Task: estimate the r2SCAN meta-GGA result for orthorhombic lead titanium oxide (PbTiO3) in Imma, #74.
Answer: shortest Ti–O bond length 1.97 angstrom and shortest Pb–O bond length 2.67 angstrom